revTPSS run on Co1 Fe1 Nd2 O6 (P4/mmm), under 15 GPa (remark: doubtful: the cells may be in different spin or electronic states, so their differences needn't come from the stated change) finished: magnetization M = 0.91 Bohr magnetons per atom
TPSS run on O6 Pb2 Ru1 Ta1 (P4/mmm), under 15 GPa finished: magnetization M = 0.10 Bohr magnetons per atom
DFT (LDA) run on Ga3 U1 (Pm-3m) finished: magnetization M = 0.00 Bohr magnetons per atom
DFT (LDA) run on Cu2 Ga1 Mn1 (Fm-3m), initially I4/mmm finished: magnetization M = 0.84 Bohr magnetons per atom
AM05 run on Co1 Hf5 Os4 (P4/mmm), ε_biax = -3% in the (001) plane finished: magnetization M = 0.09 Bohr magnetons per atom
DFT-PBEsol run on Al4 C4 Fe1 Mn1 Mo6 (Cm) finished: magnetization M = 0.14 Bohr magnetons per atom
OFR2 run on Ba3V2O6 (I4/mmm) finished: magnetization M = 0.30 Bohr magnetons per atom
r2SCAN+D3(BJ) run on Mo4 Re1 S9 Te1 (Cm), -2.4% (001) biaxial strain, out-of-plane dimension fixed finished: magnetization M = 0.05 Bohr magnetons per atom
DFT-HSE06 run on Cl6 In1 K1 Ti1 Tl1 (R3), ε_biax = +1% in the (11-20) plane finished: magnetization M = 0.10 Bohr magnetons per atom
mBEEF run on Br6 Fe1 K2 Na1 (Fm-3m) (remark: not the ground state) finished: magnetization M = 0.50 Bohr magnetons per atom
DFT-r2SCAN run on Ba1 Ca1 Fe1 O6 Sr1 (P42/mmc) finished: magnetization M = 0.40 Bohr magnetons per atom
vdW-DF-cx run on Ni3Pt4Cu (P4/mmm) finished: magnetization M = 0.42 Bohr magnetons per atom